The recoil ejection of Sb from the surface of clean (110) surface of GaSb (7.927 eV primary knock-on atom Sb in the topmost position, 3 Sb–Ga bonds to the slab, directed along the normal toward vacuum, 1.58 nm² cell, 0 K, one simulation) was studied in r2SCAN molecular dynamics, where its kinetic energy of Sb along the surface normal at t = 159.54 fs equals 0.98 eV and its kinetic energy of Sb along the surface normal at t = 207.54 fs equals 0.70 eV.